Simulation summary

HSE06 hybrid DFT run on CaZn2GaSi, film, in (100) orientation,, film thickness ~8 Å, plane indexed on the ordered lattice, La replacing the outermost Ca atoms finished: calculated band gap = 0.00 eV
DFT-LDA run on orthorhombic PdPS (palladium phosphide sulfide) [Pbcn], 2D form, 2 monolayers finished: calculated band gap = 1.15 eV [lab value: bulk PdPS (Pbcn): band gap 1.4 eV (single crystal, 300 to 450 K, thermal gap, twice the activation energy, resistivity vs temperature)]
HSE06 hybrid DFT run on orthorhombic Cu2HgSiSe2Te2 [Aem2] finished: calculated band gap = 1.17 eV
HSE06 hybrid DFT run on monoclinic CaMg3Zn [P2_1/m], (010) facet, 8.5 Å thick layer finished: calculated band gap = 0.00 eV
HSE06 hybrid DFT run on rhombohedral ordered Cd0.4Zn0.6S0.4Te0.6 [R3m], (11-20) facet, 6.3 Å thick layer finished: calculated band gap = 2.51 eV
DD-r2SCANH run on LiNbO3-type MgTiO3 [R3c] finished: calculated band gap = 5.72 eV [lab value: MgTiO3 (R-3): band gap 3.7 eV (298 K)]
HSE06 hybrid DFT run on RuCuAl4, film, in (100) orientation,, approximately 12 Å thick, with Ni on the outermost Al sites finished: calculated band gap = 0.00 eV
r2SCAN meta-GGA run on Ag2InGaS4 [C2/m] finished: calculated band gap = 1.32 eV
HSE06 hybrid DFT run on orthorhombic NbPb2 [Fddd] finished: calculated band gap = 0.00 eV
HISS run on Y5P4S [I4/m] finished: calculated band gap = 0.00 eV
HSE06 hybrid DFT run on monoclinic ordered Cd0.4Zn0.6Se0.4Te0.6 [Cm], (010) facet, 8.6 Å thick layer finished: calculated band gap = 2.42 eV
PBEsol+DMFT run on rhombohedral CuO2Br [R-3m], (11-20) facet, 4.7 Å thick layer finished: calculated band gap = 0.00 eV
HSEsol run on tetragonal Hf3Nb2C3N2 [I4/mmm] finished: calculated band gap = 0.00 eV
HISS+SOC run on trigonal SrBeSbH [P3m1] finished: calculated band gap = 1.98 eV
PBEsol+DMFT run on SrRhSn [P4/nmm] finished: calculated band gap = 0.00 eV
DFT-LDA run on orthorhombic CaMg5Zn2 [Immm] finished: calculated band gap = 0.00 eV
r2SCAN meta-GGA run on ZrNb3C2N2 [P4/mmm], (110) surface, 11.1 Å film finished: calculated band gap = 0.00 eV
HSEsol run on tetragonal La4AgIn [P4/mmm], (110) facet, 5.5 Å thick layer finished: calculated band gap = 0.00 eV
HISS run on tetragonal LaPbO [P4/nmm] finished: calculated band gap = 0.00 eV
HSE06 hybrid DFT run on tetragonal La2AsTe [P4/mmm], (110) facet, 12.5 Å thick layer finished: calculated band gap = 0.00 eV
HSE06 hybrid DFT run on tetragonal Y3PdZn2 [P4/mmm], (110) facet, 5.0 Å thick layer finished: calculated band gap = 0.00 eV
HSE06 hybrid DFT run on Ta5Ti3Si8 [Cm] finished: calculated band gap = 0.00 eV
HSE06 hybrid DFT run on YCu2As2 [P-3m1] finished: calculated band gap = 0.00 eV
DFT (PBEsol) run on hexagonal WRu5 [P-62m], (10-10) facet, 8.2 Å thick layer finished: calculated band gap = 0.00 eV